compound; space group; case; functional; remark; result
Be₂₄HfMn intermetallic; C2/m, No. 12; -; AM05; -; "mean density of states in a window of roughly ±0.4 eV centred on EF 0.214 states/eV per atom; electron spin polarization in an energy window around EF -2.31 %; maximum local spin moment 2.330 Bohr magnetons"
Mo₃WS₄Te₄; Pm, No. 6; -; PBE; doubtful: the average over energy may be far from the value at the Fermi level itself, and can even change the other way; mean density of states in a window of roughly ±0.4 eV centred on EF 0.358 states/eV per atom
LiCu₂P₂ (lithium copper phosphide); I4/mmm, No. 139; neutral P_Li center, cell size N_atoms = 25; vdW-DF-C09; -; mean density of states in a window of roughly ±0.4 eV centred on EF 0.251 states/eV per atom
La3Al11; C2/m; -; AM05; -; mean density of states in a window of roughly ±0.4 eV centred on EF 0.381 states/eV per atom
V₂SnMoO₈ (vanadium tin molybdenum oxide); Immm, No. 71; -; LDA; -; "mean density of states in a window of roughly ±0.4 eV centred on EF 0.593 states/eV per atom; electron spin polarization in an energy window around EF 50.50 %; maximum local spin moment 1.146 Bohr magnetons; ΔH_mix relative to V₃MoO₈ (Immm) and Sn₃MoO₈ (Immm) 62.82 meV atom⁻¹"
Na₃W₅ intermetallic; R32, No. 155; -; PBE+rVV10L; -; mean density of states in a window of roughly ±0.4 eV centred on EF 0.904 states/eV per atom
W₇Mo intermetallic; C2/m, No. 12; Zr_W center (site 3 of 4), substitution level 1/21; PBEsol; -; mean density of states in a window of roughly ±0.4 eV centred on EF 0.469 states/eV per atom
ZrTiSi4; Amm2; -; PBE; -; mean density of states in a window of roughly ±0.4 eV centred on EF 0.268 states/eV per atom
La₃InC (lanthanum indium carbide); Pm3̄m, No. 221; S_C center, doped with 25% sulfur; PBE; -; mean density of states in a window of roughly ±0.4 eV centred on EF 0.651 states/eV per atom
Ta₂TiC₃ (tantalum titanium carbide); I4/mmm, No. 139; neutral V_Ta center, cell size N_atoms = 30; r2SCAN; -; mean density of states in a window of roughly ±0.4 eV centred on EF 0.226 states/eV per atom
NbMoSe₄ (niobium molybdenum selenide); Pmma, No. 51; -; PBE+D3(BJ); doubtful; mean density of states in a window of roughly ±0.4 eV centred on EF 0.492 states/eV per atom
TiCu₆Ga intermetallic; P4/mmm, No. 123; Hg_Ga center, substitution level 1/4; rev-vdW-DF2; -; mean density of states in a window of roughly ±0.4 eV centred on EF 0.638 states/eV per atom
ScNbAl2Sb2; Pm; -; r2SCAN; -; mean density of states in a window of roughly ±0.4 eV centred on EF 0.345 states/eV per atom
Rh3IrO8; C2/m; -; r2SCAN; -; mean density of states in a window of roughly ±0.4 eV centred on EF 0.535 states/eV per atom
Pt₂GeSi; Pmc2₁, No. 26; neutral Geᵢ center, cell size N_atoms = 32; PBEsol; -; mean density of states in a window of roughly ±0.4 eV centred on EF 0.282 states/eV per atom
PtFeCo₃Ni₃ intermetallic; P4mm, No. 99; (001) biaxial strain, ε∥ = -1.5%; PBE; -; "mean density of states in a window of roughly ±0.4 eV centred on EF 1.132 states/eV per atom; electron spin polarization in an energy window around EF -55.35 %; maximum local spin moment 2.730 Bohr magnetons"